Calculated properties

GGA-PBEsol predicts that TaWMo$_2$N$_2$ (tantalum tungsten molybdenum nitride) [P2$_1$/m, No. 11] (+1.5% strain applied along the [100] axis) (remark: doubtful) has a strain energy E$_s$ of 3.074 meV/atom.